## elpasolite Cs2NaErF6
HSE06 hybrid DFT results
remark: 4f levels left out
theoretical VBM–CBM gap: 9.30 eV

## hexagonal VMoSi [P-62m]
r2SCAN meta-GGA results
bare intraband plasma frequency ħω_p: 2.19 eV
smallest principal Drude plasma energy ħω_p: 1.96 eV
lowest plasmon excitation energy: 21.63 eV
localised surface plasmon Q factor (−ε_1/ε_2) for 633 nm light: 0.16
solar absorptivity of the opaque material: 39 %
daylight transmittance of a 10 nm film: 19 %

## trigonal AsPoBr [P3m1]
r2SCAN+rVV10 results
hole effective mass m_h* in the (001) plane: 0.33 m_0
hole effective mass along [001]: 0.16 m_0

## orthorhombic Cs3KAu4 [Pmmm]
r2SCAN meta-GGA results
electron effective mass: 0.30 m_0

## monoclinic Rb3CoRh2S6 [C2/m]
r2SCAN meta-GGA results
m_e* (2° from [100]): 0.46 m_0
m_e* along b: 0.49 m_0
electron effective mass at 2° from c*: 0.94 m_0

## rhombohedral V3W3Sn2 [R32]
r2SCAN meta-GGA results
DOS at the Fermi level: 0.44 per eV per atom

## monoclinic Pd8PtAl2 [C2/m]
r2SCAN meta-GGA results
bare intraband plasma frequency ħω_p: 3.37 eV
smallest principal Drude plasma energy ħω_p: 3.09 eV
localised surface plasmon Q factor (−ε_1/ε_2) for 633 nm light: 0.47
solar absorptivity of the opaque material: 33 %
daylight transmittance of a 10 nm film: 21 %
hyperbolic bandwidth: 0.00 eV

## hexagonal PrVGe3 [P63/mmc]
r2SCAN meta-GGA results
heat of formation: -0.57 eV/atom